Calculated properties

## ordered Na0.25Li0.75Br (space group Pm-3m, no. 221)
PW91 results
remark: doubtful: it includes the strain energy of another functional's geometry
energy relative to the composition-weighted average of NaBr and LiBr in their Fm-3m forms: 25.11 meV/atom